DFT results

Crystal, Symmetry, Case, Theory, Remark, Specific surface energy [J m⁻²]
Ni2Ir5Fe2 (100) surface, C2/m, 10.5 Å thick, LDA, not the ground state; doubtful: it includes the strain energy of another functional's geometry, 4.3
TiNb4, C2/m, "(110) surface, 13.0 Å film", optB86b-vdW, doubtful: it includes the strain energy of another functional's geometry, 2.6
SmNi2Sb2, P4/nmm, "(100) surface, 4.4 Å film", SevenNet-l3i5 (machine-learned potential), not the ground state, 0.6
AgW3 (010) surface, Immm, 6.6 Å thick, EAM (force field), -, 1.8
NbTbBa2O6 (100) surface, I4/m, 11.9 Å thick, HSE, doubtful: it includes the strain energy of another functional's geometry, 1.0
K2TlCl3, Immm, "(001) surface, 20.0 Å film", rVV10+SOC, -, 0.4
AlBiTe3 (010) surface, P2_1/m, 12.4 Å thick, r²SCAN, doubtful: it includes the strain energy of another functional's geometry, 0.2
Ga2PtRhCa (100) surface, P4/nmm, 6.4 Å thick, r²SCAN, -, 1.3
Au2NiSb6 (11-20) surface, P-31m, 6.8 Å thick, GGA-PBEsol, doubtful: this method may have relaxed the cell to another structure than the given one, 0.6
MgBaO2 (010) surface, Pnma, 8.7 Å thick, rigid-ion Morse (force field), doubtful, 1.2
TaZn2N3 (100) surface, Cmc2_1, 4.9 Å thick, r²SCAN, -, 1.2
CoNb8 (100) surface, I4/mmm, 14.4 Å thick, r²SCAN, "doubtful: the cells may be in different spin or electronic states, so their differences needn't come from the stated change", 2.4
stannite HgCu2SiTe4 (100) surface, I-42m, 6.1 Å thick, r²SCAN, doubtful: it includes the strain energy of another functional's geometry, 0.5
Sn2IrLa6 (10-10) surface, P-62m, 14.7 Å thick, HISS, doubtful: it includes the strain energy of another functional's geometry, 0.8
InCrO3, Pnma, "(100) surface, 8.0 Å film", r²SCAN+rVV10, not the ground state; doubtful: it includes the strain energy of another functional's geometry, 2.0
PtCoZr4 (100) surface, I422, 6.5 Å thick, PET-OMat-S (machine-learned potential), -, 1.6
HfZnN2 (11-20) surface, P3m1, 8.1 Å thick, HSE12, doubtful: it includes the strain energy of another functional's geometry, 1.7
InAuLa (010) surface, Pnma, 9.6 Å thick, r²SCAN, -, 1.0
layered MoLiO2 (10-10) surface, R-3m, 8.0 Å thick, HSE, doubtful: it includes the strain energy of another functional's geometry, 1.5
CaP4 (010) surface, P2_1/c, 5.2 Å thick, HISS, doubtful: it includes the strain energy of another functional's geometry, 0.8
MgNbPt2, P4/mmm, "(110) surface, 8.1 Å film", r²SCAN+SOC, doubtful: it includes the strain energy of another functional's geometry, 2.1
LiLuTe2, R-3m, "(11-20) surface, 18.9 Å film", PET-OMAD-S (machine-learned potential), -, 0.5
pyrite-type GeN2 (110) surface, -, 9.9 Å thick, PET-OMat-S (machine-learned potential), -, 2.0
IrCaP (100) surface, I4_1md, 8.3 Å thick, HSE, doubtful: it includes the strain energy of another functional's geometry, 1.1